non-polar orthorhombic (Pbcn) HfO2 with Y on 6.25% of the cation sites, compensating vacancies on 1.56% of the O sites and uncompensated vacancies on 1.56% of the O sites, stress-free, one quasi-random Hf30Y2O62 cell by r²SCAN+rVV10 (remark: not checked against measurements; an electronic state is unsure) -> shortest edge of the pseudocubic cell 4.941 Å, middle edge of the pseudocubic cell 5.201 Å, longest edge of the pseudocubic cell 5.679 Å
m-phase Hf0.5Zr0.5O2 (P21/c) containing lanthanum at 3.12% and tantalum at 3.12% of all cations, stress-free, one quasi-random Hf15Zr15LaTaO64 cell by DFT (LDA) (remark: not checked against measurements) -> shortest edge of the pseudocubic cell 5.082 Å, middle edge of the pseudocubic cell 5.177 Å, longest edge of the pseudocubic cell 5.227 Å
gadolinium and tantalum co-doped Hf0.5Zr0.5O2, antipolar orthorhombic phase (Pbca), at 3.12% and 3.12% of cation sites, respectively, stress-free, one quasi-random Hf15Zr15GdTaO64 cell by DFT-PBEsol (remark: not checked against measurements) -> shortest edge of the pseudocubic cell 5.014 Å, middle edge of the pseudocubic cell 5.066 Å, longest edge of the pseudocubic cell 5.237 Å
titanium-doped o-HfO2 (Pbcn), dopant content 12.5% of cation sites, stress-free, one quasi-random Hf28Ti4O64 cell by DFT (LDA) (remark: not checked against measurements) -> shortest edge of the pseudocubic cell 4.844 Å, middle edge of the pseudocubic cell 5.103 Å, longest edge of the pseudocubic cell 5.605 Å
tin-doped Hf0.5Zr0.5O2, monoclinic P21/c polymorph, 6.25% cation-site doping, clamped to the polar phase's (001) plane at +2% biaxial strain, in its own lowest orientation, one quasi-random Hf15Zr15Sn2O64 cell by DFT (r2SCAN) (remark: not checked against measurements) -> shortest edge of the pseudocubic cell 5.142 Å, middle edge of the pseudocubic cell 5.148 Å, longest edge of the pseudocubic cell 5.381 Å
cation-anion co-doped m-ZrO2 (P21/c), Gd on 12.5% of cation sites, F on 6.25% of anion sites, stress-free, one quasi-random Zr28Gd4O60F4 cell by DFT (r2SCAN) (remark: not checked against measurements) -> shortest edge of the pseudocubic cell 5.225 Å, middle edge of the pseudocubic cell 5.252 Å, longest edge of the pseudocubic cell 5.387 Å
HfO2:Mg (Pca2₁, 3.12% cation-site substitution, 1.56% of O sites vacant for charge balance), clamped to the polar phase's (111) plane at -1% biaxial strain, in its own lowest orientation, one quasi-random Hf31MgO63 cell by DFT-PBEsol (remark: not checked against measurements) -> shortest edge of the pseudocubic cell 5.004 Å, middle edge of the pseudocubic cell 5.035 Å, longest edge of the pseudocubic cell 5.199 Å
Ca-doped t-ZrO2 (P42/nmc) with 3.12% cation substitution, 1.56% charge-compensating and 3.12% uncompensated O vacancies per O site, stress-free, one quasi-random Zr31CaO61 cell by DFT-PBEsol (remark: not checked against measurements) -> shortest edge of the pseudocubic cell 5.073 Å, middle edge of the pseudocubic cell 5.074 Å, longest edge of the pseudocubic cell 5.159 Å
tetragonal (P42/nmc) Hf0.5Zr0.5O2 with Dy on 12.5% of the cation sites and compensating vacancies on 3.12% of the O sites, stress-free, one quasi-random Hf14Zr14Dy4O62 cell by DFT-PBEsol (remark: not checked against measurements; the tetragonal cell is distorted, and is tetragonal only on average; nearer to cubic than to tetragonal) -> shortest edge of the pseudocubic cell 5.108 Å, middle edge of the pseudocubic cell 5.117 Å, longest edge of the pseudocubic cell 5.124 Å
tetragonal (P42/nmc) Hf0.5Zr0.5O2 with Lu on 6.25% of the cation sites and compensating vacancies on 1.56% of the O sites, clamped to the polar phase's (111) plane at -2% biaxial strain, in its own lowest orientation, one quasi-random Hf15Zr15Lu2O63 cell by DFT (r2SCAN) (remark: not checked against measurements; the tetragonal cell is distorted, and is tetragonal only on average) -> shortest edge of the pseudocubic cell 5.091 Å, middle edge of the pseudocubic cell 5.092 Å, longest edge of the pseudocubic cell 5.221 Å
monoclinic (P21/c) HfO2 with Ca on 3.12% of the cation sites, compensating vacancies on 1.56% of the O sites and uncompensated vacancies on 1.56% of the O sites, stress-free, one quasi-random Hf31CaO62 cell by DFT-PBEsol (remark: not checked against measurements) -> shortest edge of the pseudocubic cell 5.104 Å, middle edge of the pseudocubic cell 5.178 Å, longest edge of the pseudocubic cell 5.277 Å
cation-anion co-doped m-Hf0.5Zr0.5O2 (P21/c), Al on 12.5% of cation sites, F on 6.25% of anion sites, stress-free, one quasi-random Hf14Zr14Al4O60F4 cell by DFT (r2SCAN) (remark: not checked against measurements) -> shortest edge of the pseudocubic cell 5.092 Å, middle edge of the pseudocubic cell 5.114 Å, longest edge of the pseudocubic cell 5.348 Å
baddeleyite-type (P21/c) Hf0.5Zr0.5O2 with 6.25% of O sites left empty and no charge compensation of the vacancies, stress-free, one quasi-random Hf16Zr16O60 cell by DFT-PBEsol (remark: not checked against measurements) -> shortest edge of the pseudocubic cell 5.090 Å, middle edge of the pseudocubic cell 5.207 Å, longest edge of the pseudocubic cell 5.228 Å
Gd-doped tetragonal (P42/nmc) Hf0.5Zr0.5O2 with Gd on 6.25% of cation sites and compensating vacancies on 1.56% of O sites, clamped to the polar phase's (001) plane at -3% biaxial strain, in its own lowest orientation, one quasi-random Hf15Zr15Gd2O63 cell by DFT (LDA) (remark: not checked against measurements) -> shortest edge of the pseudocubic cell 4.865 Å, middle edge of the pseudocubic cell 5.056 Å, longest edge of the pseudocubic cell 5.145 Å
Ce-doped antipolar orthorhombic Pbca HfO2 with 9.38% of the cation sites occupied by Ce, stress-free, one quasi-random Hf29Ce3O64 cell by DFT (LDA) -> shortest edge of the pseudocubic cell 4.996 Å, middle edge of the pseudocubic cell 5.046 Å, longest edge of the pseudocubic cell 5.200 Å
ZrO2:Sr (Pca2₁, 3.12% cation-site substitution, 1.56% of O sites vacant for charge balance), clamped to the polar phase's (001) plane at +1% biaxial strain, in its own lowest orientation, one quasi-random Zr31SrO63 cell by r²SCAN+rVV10 (remark: not checked against measurements) -> shortest edge of the pseudocubic cell 5.044 Å, middle edge of the pseudocubic cell 5.117 Å, longest edge of the pseudocubic cell 5.334 Å